Simulation summary

Q: What does ωB97X-D3(BJ) give for the gas-phase insertion pathway from InCl3 + SiH2 to In(SiH2Cl)Cl2?
A: The Hirshfeld charge on the In in the product is 0.52 e and the Hirshfeld charge on the Si in the product is 0.22 e.

Task: estimate the ωB97X-D3(BJ) result for the gas-phase insertion InCl3 + SiF2 → In(SiClF2)Cl2.
Answer: Hirshfeld charge on the In in the product 0.54 e and Hirshfeld charge on the Si in the product 0.38 e